First-principles data

optPBE-vdW run on AgO₂Sr in No. 123 finished: C13 = 24.45 GPa, C33 = 132.9 GPa, C44 = 24.32 GPa, ν_H = 0.284, speed of sound (longitudinal, polycrystalline) = 5.065 km s⁻¹, transverse sound velocity v_t of the polycrystalline aggregate = 2.781 km s⁻¹
PBEsol run on HfO₆ScTa in No. 102 finished: C13 = 144.2 GPa, C33 = 455.4 GPa, C44 = 96.46 GPa, ν_H = 0.298, speed of sound (longitudinal, polycrystalline) = 6.708 km s⁻¹, transverse sound velocity v_t of the polycrystalline aggregate = 3.600 km s⁻¹